Computed values

Q: What does PBEsol ΔSCF on r²SCAN+rVV10 geometries give for a surface Ti atom (bonded to 5 N, and to Cl of the adsorbate; 0.1 Å below the adsorbate-free surface's top heavy atom) beside intact adsorbed SiMe3Cl on bare TiN (100) substrate (surface coverage 0.86 nm⁻²) (remark: its lab check passed, but had no case like this; at best metastable, as a reacted form is lower)?
A: The core-level Ti 2p3/2 binding-energy shift (relative to the substrate's own line) is 0.07 eV.

Q: What does PBEsol ΔSCF on r²SCAN+rVV10 geometries give for a surface Ti atom (bonded to 8 Si, and to O of the adsorbate; level with the adsorbate-free surface's top heavy atom) beside intact adsorbed EtOH on clean C54-TiSi$_2$(001) (surface coverage 0.64 nm⁻²) (remark: its lab check passed, but had no case like this; the thin slab distorts; the surface is metastable, as it has a lower form)?
A: The core-level Ti 2p3/2 binding-energy shift (relative to the substrate's own line) is 0.67 eV.